| compound | symmetry | system | theory | result |
|---|---|---|---|---|
| rhombohedral PbSnTe2 | R-3m | (11-20) slab, film thickness 4.6 Å | PBE | calculated energy band gap 0.9 eV |
| CdSnO3 | - | (0001) thin film, ~15 Å thick, indexed on the ordered crystal's axes | PBE+D3 | CBM depth below vacuum 4.6 eV |